Calculations on HfPtO₄ (I4₁md, no. 109) with SG4 yield a computed energy band gap of 1.07 eV.
With HISS, we obtain for BeZnSn₂As₄ (I4̄2m, no. 121) a computed energy band gap of 1.08 eV.
Calculations on Cd₆Se₅S (P31m, no. 157) with DFT-HSE06 yield a computed energy band gap of 1.66 eV.
Calculations on ZnSnSSe (P2/m, no. 10) with DFT-r2SCAN yield a computed energy band gap of 0.00 eV.
With vdW-DF2, we obtain for MgCd₂Zn₂Se₅ (R3m, no. 160) (on the lattice of MgCd2Zn2S5) a computed energy band gap of 1.14 eV.
Calculations on KNa2PO3S (Cm) (-1% biaxial strain in the (001) plane) with MGGAC yield a computed energy band gap of 5.36 eV.
Calculations on PtAg3 (Pm-3m) (+1% uniaxial strain along [001]) with rSCAN yield a computed energy band gap of 0.00 eV.
With DFT-HSE06, we obtain for SnGe₆Pb (R3m, no. 160) a computed energy band gap of 0.00 eV.